Simulation summary

Within r2SCAN+rVV10, Bi2LaO3 (space group P-3m1, #164) is found to have a formation energy of -2.1 eV/atom.
Ga2CaTe4 (space group I422, #97) was studied in r²SCAN, where its formation energy equals -0.8 eV/atom.
Within r2SCAN+rVV10, Sn2GaBr5 (space group Pbcn, #60) is found to have a formation energy of -0.7 eV/atom.
Nb3KO7 (space group Pmmm, #47) was studied in r²SCAN, where its formation energy equals -2.7 eV/atom.